Task: estimate the r²SCAN + SOC result for MoN4Sr3 (space group C2/c).
Answer: Eg (r2SCAN+SOC) 2.35 eV

Task: estimate the r²SCAN + SOC result for As2GaLiNa2 (space group Cmce).
Answer: Eg (r2SCAN+SOC) 1.27 eV

Q: What does r²SCAN + SOC give for BaBiInO6Sr (space group P42/nnm)?
A: The Eg (r2SCAN+SOC) is 0.98 eV.

Task: estimate the r²SCAN + SOC result for minyulite (KAl2(PO4)2(OH)·4H2O).
Answer: Eg (r2SCAN+SOC) 5.75 eV

Task: estimate the r²SCAN + SOC result for nepheline (Al4KNa3O16Si4).
Answer: Eg (r2SCAN+SOC) 5.35 eV

Q: What does r²SCAN + SOC give for Br6H8N2Pt (space group Fm-3m)?
A: The Eg (r2SCAN+SOC) is 1.17 eV.

Task: estimate the r²SCAN + SOC result for Br7KSr3 (space group Cmcm).
Answer: Eg (r2SCAN+SOC) 4.38 eV

Task: estimate the r²SCAN + SOC result for C20H13BrO5 (space group P-1).
Answer: Eg (r2SCAN+SOC) 1.23 eV

Task: estimate the r²SCAN + SOC result for C8H10F3N3O3 (space group P-1).
Answer: Eg (r2SCAN+SOC) 3.63 eV

Q: What does r²SCAN + SOC give for YBi2O4I (space group P4/mmm)?
A: The Eg (r2SCAN+SOC) is 1.34 eV.

Q: What does r²SCAN + SOC give for Au3LiTe4Ti (space group P-43m)?
A: The Eg (r2SCAN+SOC) is 1.06 eV.

Task: estimate the r²SCAN + SOC result for PbSn(PO4)2 (space group P21/c).
Answer: Eg (r2SCAN+SOC) 4.47 eV

Task: estimate the r²SCAN + SOC result for Na2TlGaF6 (space group R3).
Answer: Eg (r2SCAN+SOC) 4.82 eV

Task: estimate the r²SCAN + SOC result for NaAlOS (space group Pmc21).
Answer: Eg (r2SCAN+SOC) 4.09 eV

Task: estimate the r²SCAN + SOC result for MoNaO6P (space group P21/c).
Answer: Eg (r2SCAN+SOC) 2.98 eV

Q: What does r²SCAN + SOC give for Cs2Li2O4Ti (space group P-1)?
A: The Eg (r2SCAN+SOC) is 4.71 eV.